Computed values

r2SCAN+rVV10 gives Pca2₁ HfO2 with 37.5% Ce on the cation sites (stress-free, one quasi-random Hf20Ce12O64 cell, single domain, axis 1 the long one and 3 along the polarization as counted from fluorite) (remark: the polar phase is strongly distorted) a clamped-ion elastic constant C33 of 416 GPa.

r2SCAN+rVV10 predicts that polar orthorhombic (Pca21) ZrO2 with Ca on 3.12% of the cation sites and compensating vacancies on 1.56% of the O sites ((001) film at -3% biaxial strain, one quasi-random Zr31CaO63 cell, single domain, axis 1 the long one and 3 along the polarization as counted from fluorite) has a clamped-ion elastic constant C33 of 438 GPa.